First-principles data

- trinickel aluminide (Ni3Al) [Pm-3m], bound O–vacancy pair, with the vacancy on the Ni site,: RPBE on rescaled r²SCAN geometries (remark: not checked against measurements; run without spin, though r2SCAN would give the crystal moments) base-10 logarithm of the number of vacancies per host atom needed to bind half of the oxygen atoms at 100 °C -16.2, base-10 logarithm of the number of vacancies per host atom needed to bind half of the oxygen atoms at 400 °C -9.3, base-10 logarithm of the number of vacancies per host atom needed to bind half of the oxygen atoms at 800 °C -6.1
- gas-phase ion-pair formation e⁻ + BCl(OEt) → BCl⁻ + OEt⁺ (rearranged) + e⁻: B2GP-PLYP-D3(BJ)//ωB97X-D3(BJ) (remark: not checked against measurements) Eth (thermochemical, 0 K) 10.61 eV
- SiMe2(NMe2)2 adsorbed on Ru(0001), with a full layer of H in fcc hollows, coverage 0.99 per nm², intact: vdW-DF2 (remark: not checked against measurements; at best metastable, as a reacted form is lower in r2SCAN+rVV10) binding energy to the surface (negative if bound) -0.55 eV
- H/Si0.5Ge0.5(100)-(2×1) at a coverage of one H on each dimer atom, etch step (*Si)SiH3 + *Ge-H → *Si + *Ge + SiH4(g) (SiH4 leaving, with a neighbour's H; once the site has reacted with 2 H2), cleaving the 2.35 Å bond of the Si initially bound to H (1.48, 1.48, 1.49 Å) and a second Si (2.35 Å), 1.22 nm² slab cell: r²SCAN+rVV10 (remark: its k-points omit Γ, so the gap may be too wide; one random arrangement of the alloy) highest occupied orbital energy of the initial slab on the absolute vacuum scale -5.10 eV, pre-reaction lowest unoccupied energy level of the slab with respect to vacuum -3.30 eV
- ruthenium monoaluminide (RuAl) [Pm-3m], surface step with line direction [001] on the (110) plane, single-height step on vicinal (430) with 14.7 Å wide terraces, no reconstruction, PBEsol lowest-energy edge at midpoint chemical potentials, minimum coordination number 8 at Al, 0.5 extra Al atoms per repeat unit with respect to the bulk and terraces: RPBE on rescaled PBEsol geometries (remark: such dipoles came out smaller than the few measured ones) step dipole per period along the edge (positive values lower the work function) 0.187 D
- clean (0001) face of Al2O3 in the alpha phase, Cl atom (in Cl4Nb; bonded to Nb, and to Al of the surface; one of 2 alike) of reacted NbCl5 (split into Cl4Nb (on Al and O) and Cl (on Al)), θ = 0.73 nm⁻²: PBEsol ΔSCF on r²SCAN+rVV10 geometries (remark: not checked against measurements; other products may be lower) Cl 2p3/2 CLS w.r.t. site-averaged Nb-bound Cl in NbCl5(g) -1.34 eV
- bare Mo(110), B atom (in BCl; bonded to Cl, and to 4 Mo of the surface) of reacted BCl3 (split into BCl (on Mo) and 2 × Cl (on Mo)), coverage 0.89 per nm²: PBEsol ΔSCF on r²SCAN+rVV10 geometries (remark: its lab check passed, but had no case like this; other products may be lower) Fermi-referenced B 1s XPS binding energy calibrated to a single measured peak 188.85 eV
- zinc-blende carborundum, Ca_Si defect, optimal growth conditions for doping, Ca at -0.63 eV and Si at -0.56 eV on a chemical-potential scale where the pure elements are 0: r²SCAN with HSE06 band edges (remark: not converged with the cell's size; not checked against measurements) defect formation energy at the valence band maximum (q = +1) 5.26 eV, defect formation energy at the valence band maximum (q = 0) 6.21 eV, defect formation energy at the valence band maximum (q = -1) 7.65 eV, defect formation energy at the valence band maximum (q = -2) 9.59 eV, energy of defect formation with the Fermi level at the gap centre 6.21 eV
- the reaction CH3NH* → CH3N* + H* on Si-terminated Mo5Si3(110): harmonic transition-state theory on r²SCAN+rVV10//rev-vdW-DF2 (remark: the same calculation in rev-vdW-DF2 missed its lab check on barriers) log10 of the forward rate constant in s⁻¹ at 200 °C 1.0, log10 of the forward rate constant in s⁻¹ at 300 °C 3.2, log10 of the forward rate constant in s⁻¹ at 400 °C 4.7, log10 kb (s⁻¹ per site, unit coverages) at 300 °C -1.2
- monoclinic gallium sesquioxide, (S_O + H_i) complex, charge +1, on the O site with 3 Ga at 1.84 to 1.94 Å, atom: Ga with 3 O at 1.81 to 1.86 Å and 1 S at 2.19 Å, 2.2 Å from the defect: DFT (r2SCAN) ground-state q_Bader(Ga) 1.77 e, change in Ga Bader charge relative to the perfect crystal -0.14 e
- borophosphosilicate glass with three B and two P to 14 Si (modelled as Si28B6P4O75), reaction Si-O + NH3 → Si-NH2 + H-O of one molecule with one Si-O bond, at one 1.66 Å bond picked for a low transition state, with the attacked Si bonded to 4 O, and the leaving O to 1 P and 1 Si at an angle of 123° to the bond: r²SCAN+rVV10 (remark: the glass is a bond-switching model; other bonds change too; includes a lasting rearrangement of the glass) ZPE correction to the energy of the reactant complex (relative to the isolated molecule and pristine glass) 0.14 eV, transition-state ΔZPE with respect to the free molecule and the bare glass 0.05 eV, zero-point vibrational energy correction to the reaction energy (isolated molecule and bare glass as reactants) 0.07 eV
- TaN [P-6m2], B migration by the interstitial mechanism, at rest B takes a site of N and pushes that atom out, in the slowest direction, along [001]: RPBE + harmonic transition-state theory on rescaled r²SCAN geometries and vibrations (remark: not checked against measurements; the path seems to pass a lower site, so the real barrier is higher; most of the impurity would be trapped at vacancies, so a measured diffusivity would be lower; reaching this path from the most stable site may cost more) log10 diffusivity (m²/s, T = 100 °C) -45.3, log10 diffusivity (m²/s, T = 400 °C) -28.1, log10 diffusivity (m²/s, T = 800 °C) -20.1, activation energy for diffusion from the Arrhenius slope at 400 °C 2.87 eV, log10 of the diffusion pre-exponential factor D0 (m²/s) at 400 °C -6.6
- TiF4 + Al(CH3)2Cl → TiClF3 + Al(CH3)2F (gas-phase ligand exchange): collision-limit rate theory on PW6B95-D3(BJ)//ωB97X-D3(BJ) (remark: not checked against measurements; no saddle was found, and the real rate may be far lower) log10 rate constant (upper bound, cm3 molecule-1 s-1, 100 °C, high-P limit) -9.7, log10 rate constant (upper bound, cm3 molecule-1 s-1, 200 °C, high-P limit) -9.6, log10 rate constant (upper bound, cm3 molecule-1 s-1, 300 °C, high-P limit) -9.5, log10 rate constant (upper bound, cm3 molecule-1 s-1, 400 °C, high-P limit) -9.5
- hydrogenated amorphous silicon carbide (SiC:H) with 42% H (modelled as Si40C44H60), one HF molecule: PBE0-D3(BJ) on r²SCAN+rVV10 geometries (remark: not checked against measurements; the glass is a bond-switching model) overall permeation barrier along the optimal minimum-energy path (MEP) through the glass, referenced to the isolated gas species (5-cell median) 0.73 eV, activation energy for diffusion, from the most stable site to the top of the easiest path through the glass (median of 5 cells) 1.02 eV
- pristine W(110), F atom (in F3Si; bonded to Si) of reacted SiF4 (split into F3Si (on W) and F (on W)), θ = 0.88 nm⁻²: PBEsol ΔSCF on r²SCAN+rVV10 geometries (remark: not checked against measurements; other products may be lower) F 1s core-electron binding energy shift (ΔCEBE) relative to F bound to Si in an isolated SiF4 molecule once the adsorbate-free substrate's work function is added -3.78 eV
- Ce-doped t-Hf0.5Zr0.5O2 (P42/nmc, 6.25% Ce on cation sites), polar-phase (001) in-plane lattice, ε∥ = -1%, this phase in its lowest-energy epitaxial orientation, single quasirandom Hf15Zr15Ce2O64 supercell: HSE06 on r²SCAN+rVV10 geometries (remark: not checked against measurements) calculated Eg (counting any defect levels) 4.31 eV
- single Sc atom on suspended single-layer 1H-WS2 with one V_S in the top face, adatom arriving from the upper side, at its relaxed position: r²SCAN+rVV10 (remark: this method missed its lab check) Δz from the sheet mid-plane (positive upward) 2.13 Å
- α-cristobalite SiO2(101) slab with single (Q3) silanols at a coverage of 4.9 nm⁻², C atom (in C2H6In; bonded to 3 H and In; one of 2 alike) of the adsorbed product of the step O-H* + InMe3 → O-InMe2* + CH4, θ = 0.61 nm⁻²: r²SCAN+rVV10 (remark: the product may have lower forms) r(C-H) 1.09 Å, r(C-In) 2.14 Å, z − z(top heavy atom of the adsorbate-free surface) 2.0 Å
- amorphous SiO2 capped with amorphous La2O3, O atom (bonded to 2 Si at 1.64 to 1.66 Å and 1 La at 2.78 Å; 0.5 Å into the amorphous SiO2 from the interface) in a stack: r²SCAN ΔSCF on HSE06 geometries (remark: atoms' shifts narrowly missed their lab check; one small model of the interface; includes this model's interface dipole) O 1s binding energy shift relative to the average inside the amorphous La2O3 3.64 eV
- C dangling bond with three Si neighbors and an added F atom near the polar 4H-SiC/SiO2 interface, at a depth of 1.0 Å in 4H-SiC, measured from interface 2 between its C face (000-1) and SiO2: hybrid DFT (HSE06) (remark: one site in one model; the site was built around H, so may be tight; a lower structure may be missing; not checked against measurements) binding energy Eb referenced to an isolated F atom, positive for a bound state, with the defect charge unchanged at 0 3.76 eV, energy gained on binding a free F atom with the Fermi level at the top of the 4H-SiC valence band 3.76 eV, F binding energy Eb (free-atom reference, positive if bound, EF at 4H-SiC midgap) 3.76 eV, F binding energy Eb (free-atom reference, positive if bound, EF at the 4H-SiC CBM) 2.39 eV
- InGaZnO4 in a low-density amorphous state at 5.53 g/cm³, O atom (bonded to 2 In and 2 Zn at 1.98 to 2.20 Å), pristine structure from quench run 7: LAK on r²SCAN geometries (remark: such values missed their lab check; a learned potential made the glass) ¹⁷O C_Q 1.17 MHz
- Si(111) with one F on each top Si atom, etch step (*Si)3Si• + HBr(g) → (*Si)3SiBr + H(g) (the dangling bond taking Br from HBr), 1.15 nm² slab cell: HSE06-D3(BJ)//r²SCAN+rVV10 with a CCSD(T) cluster correction (remark: this method missed its lab check on barriers; semilocal DFT tends to lower or remove radicals' barriers) reaction barrier with respect to the adsorbed reactant 0.77 eV, transition-state energy vs. reactants at infinite separation 0.51 eV, activation energy of the reverse reaction, measured from the adsorbed products 0.24 eV, overall activation barrier including product desorption (maximum energy increase from any state to a subsequent one) 0.77 eV
- gaseous SiF3(O2CH)⁺, doublet, cation of: trifluoro(formato)silane: ωB97X-D3(BJ) smallest fluorine–silicon–oxygen angle 60 °, ∠(F–Si–O)_max 121 °, O–Si–O valence angle 43 °
- bilayer In2S3 in the α-In2Se3 structure with oppositely polarized layers (octahedral sides inward, AbBcA BaCcB stacking), stacking listed bottom to top, anions in uppercase: r²SCAN+rVV10 (remark: not checked against measurements; a layer's own planes slip at some shifts, so it may keep its form only by symmetry) calculated Eg 1.44 eV
- MgO with a hydroxylated (111) face carrying bridging OH at an areal density of 13.1 nm⁻², surface O atom (bonded to H and 3 Mg, and to Mo of the adsorbate; 0.1 Å above the adsorbate-free surface's top heavy atom; one of 2 alike) beside the adsorbed product of the step O-H* + MoO2Cl2 → O-MoO2Cl* + HCl, θ = 1.09 nm⁻²: HSE06 ΔSCF on r²SCAN+rVV10 geometries (remark: its lab check passed, but had no case like this; the product may have lower forms) O 1s core-level binding energy (CLBE, from the surface's pre-adsorption vacuum level, aligned to one measured peak) 534.29 eV, binding energy offset of the oxygen 1s photoemission peak from the substrate's own peak 2.20 eV
- amorphous InGaZnO_x (In/Ga/Zn molar ratio 1/2/1), O atom (bonded to 1 In, 1 Ga and 2 Zn; 2.55 Å from the defect) at interstitial H (charge -1; as H on metal; nearest metals Zn at 1.7 Å, Ga at 1.9 Å, Ga at 2.5 Å, Ga at 2.8 Å and Zn at 3.1 Å): LAK on r²SCAN geometries (remark: such values missed their lab check; a learned potential made the glass; usually not the lowest form at this charge; includes a lasting rearrangement of the glass) ¹⁷O C_Q 1.04 MHz
- scission of SiHF3* into SiF3* and H* on Si-terminated MnP-type RhSi(011) (cell axes ordered b < a < c): rev-vdW-DF2 (remark: this method missed its lab check; the saddle is mainly another motion than the bond's breaking) activation barrier relative to the adsorbed reactant 0.03 eV, apparent activation energy relative to the gas-phase reactant -0.21 eV
- gas-phase negative ion formation via e⁻ + RhHCl → RhCl⁻ + H: r²SCAN-D4//ωB97X-D3(BJ) (remark: not checked against measurements) Eth (thermochemical, 0 K) 1.03 eV
- Mo adatom on Hf(0001): DFT (PBEsol) (remark: the same calculation in r2SCAN+rVV10 missed its lab check on barriers; functionals disagree on its spin) lowest hopping diffusion barrier 0.288 eV
- (Y, Ta) co-doped rutile TiO2 with 1 Y and 1 Ta on Ti sites in 8 formula units, lowest-energy configuration found, relaxed to zero stress, space group Cm, parent rutile axes with a ≤ b: r²SCAN+rVV10 (remark: not checked against measurements; undoped rutile TiO2 comes out much too soft; includes local shifts around the defects) average polar displacement of Ti along a 0.033 Å, avg. Ti polar shift ∥ b 0.033 Å, average polar displacement of Ti along c 0.009 Å
- ZrO2:Si (6.25 cat%) in the monoclinic P21/c phase, polar-phase (001) in-plane lattice, ε∥ = -3%, this phase in its lowest-energy epitaxial orientation, single quasirandom Zr30Si2O64 supercell: HSE06 on r²SCAN+rVV10 geometries (remark: not checked against measurements) energy of the highest filled state with respect to the polar Pca2_1 film's, with the anions as the alignment reference -0.01 eV, conduction band edge relative to that of the polar Pca21 film, with levels aligned at the anions -0.10 eV
- two-atom system of uncharged N and As in free space, lowest-energy electronic solution found, head-on encounter, energy as ECM: scalar-relativistic MP2 (remark: not checked against measurements) minimum internuclear distance at a collision energy of 1000 eV 0.3884 Å, minimum internuclear distance at a collision energy of 3000 eV 0.2432 Å